| Crystal | Functional | Remark | Activation energy relative to the separately adsorbed reactants [eV] |
|---|---|---|---|
| conversion of adsorbed C5H4Et and one O adatom into the adsorbates cyclo[C(CH2CH2)CHCHCHCH] and OH on Ru(10-11) | rev-vdW-DF2 | this method missed its lab check | 1.48 |